Formula; Space group; System; Method; Remark; Result
UGe3; Pm-3m; -; HSE06; -; density of states N(E) averaged over approximately EF ± 0.4 eV 0.581 states/eV per atom
Pt5Ni; P4/mmm; spins ferromagnetic; vdW-DF2; -; "density of states N(E) averaged over approximately EF ± 0.4 eV 1.485 states/eV per atom; spin polarization P close to the Fermi level -9.85 %; max. atomic spin moment ms 0.588 μ_B"
WTiO4; Pnna; -; PBEsol; -; density of states N(E) averaged over approximately EF ± 0.4 eV 0.412 states/eV per atom
BaAuGa; Pnma; lattice parameters set to CaAuGa values; PBEsol; -; density of states N(E) averaged over approximately EF ± 0.4 eV 0.466 states/eV per atom
SnTiSe4; P-42c; -; PBEsol; -; density of states N(E) averaged over approximately EF ± 0.4 eV 0.258 states/eV per atom
Sc3Co2Ga; P4/mmm; treated as non-magnetic; BEEF-vdW; -; "density of states N(E) averaged over approximately EF ± 0.4 eV 0.657 states/eV per atom; energy relative to the ferromagnetically initialized state 34.39 meV per Co atom"
Si5Ge6C; Pm; at a pressure of 6 GPa; HSE06; -; density of states N(E) averaged over approximately EF ± 0.4 eV 0.030 states/eV per atom
PdNi6Cu2In3; P3m1; -; MS1; -; density of states N(E) averaged over approximately EF ± 0.4 eV 0.772 states/eV per atom
Hf2ZrNbO8; C2/m; -; TASK; -; density of states N(E) averaged over approximately EF ± 0.4 eV 0.411 states/eV per atom
HfVNi4; Pmmn; lattice parameters set to VMoNi4 values; mTASK; -; density of states N(E) averaged over approximately EF ± 0.4 eV 0.729 states/eV per atom
Mn5Co6Ge; Immm; uniaxially strained by +2% along [001]; PBEsol; -; "density of states N(E) averaged over approximately EF ± 0.4 eV 0.670 states/eV per atom; spin polarization P close to the Fermi level 77.24 %; max. atomic spin moment ms 2.805 μ_B; strain energy per atom 4.301 meV per atom; σ_uniaxial (tensile > 0) 6.091 GPa"
ScInSeTe2; R-3m; R-3m order with 0% unlike pairs; GAM; -; density of states N(E) averaged over approximately EF ± 0.4 eV 0.226 states/eV per atom
ZrNbZn6; Amm2; -; r²SCAN; -; "density of states N(E) averaged over approximately EF ± 0.4 eV 0.481 states/eV per atom; energy relative to the ordered P4/mmm structure 0.979 meV per atom"
TaW3Se8; Pmm2; -; r2SCAN+D3(BJ); -; density of states N(E) averaged over approximately EF ± 0.4 eV 0.258 states/eV per atom
NbCu2CoAl2; Pmma; -; r2SCAN+rVV10; -; density of states N(E) averaged over approximately EF ± 0.4 eV 0.528 states/eV per atom
VPt3Se6Te2; P3m1; +2% axial strain along [11-20] at fixed cross-section; SCAN+rVV10; doubtful: the cells may differ in a second way, such as a distortion that only some of them made, so their differences needn't come from the stated change; density of states N(E) averaged over approximately EF ± 0.4 eV 0.323 states/eV per atom
Be8HfTa3; Fmmm; -; PBEsol+SOC; -; density of states N(E) averaged over approximately EF ± 0.4 eV 0.375 states/eV per atom
YSn3N4; P63/mmc; -; PBEsol; -; density of states N(E) averaged over approximately EF ± 0.4 eV 0.103 states/eV per atom
MoWIr6Ge8; R3; -; LDA; -; density of states N(E) averaged over approximately EF ± 0.4 eV 0.488 states/eV per atom
Re2Co3Zn; P-3m1; -; PBEsol; doubtful: this method may have relaxed the cell to another structure than the given one; "density of states N(E) averaged over approximately EF ± 0.4 eV 0.889 states/eV per atom; spin polarization P close to the Fermi level 12.60 %; max. atomic spin moment ms 1.036 μ_B"
Zr4NO; I41md; uniaxially strained by -3% along [001]; r²SCAN; doubtful: the average over energy may be far from the value at the Fermi level itself, and can even change the other way; density of states N(E) averaged over approximately EF ± 0.4 eV 0.456 states/eV per atom
Pd2AgCu3; I4/mmm; -; PBEsol; -; "density of states N(E) averaged over approximately EF ± 0.4 eV 0.313 states/eV per atom; G_Hill 45.20 GPa; aggregate Young's modulus Y (VRH) 124.5 GPa; elastic constant C11 280.4 GPa; elastic constant C12 66.60 GPa; elastic constant C13 160.0 GPa"
MoWPt4Si6; Pm; (001) plane strained biaxially by -1%; OFR2; -; density of states N(E) averaged over approximately EF ± 0.4 eV 0.215 states/eV per atom
TaNb7N4; P3m1; -; r²SCAN; -; density of states N(E) averaged over approximately EF ± 0.4 eV 0.434 states/eV per atom